Q: What does r²SCAN give for the gold indium gallium oxide Au3In2GaO6 (space group No. 12)?
A: The avg. NN distance at the Au site (2 neighbors) is 2.062 Å.

Q: What does r²SCAN give for the rubidium potassium gold arsenide RbKAuAs (space group No. 11)?
A: The avg. NN distance at the Au site (2 neighbors) is 2.505 Å.